First-principles data

Ag₂GaBSe₄ [I4̄] by r2SCAN+D3(BJ) -> volume 22 Å³ per atom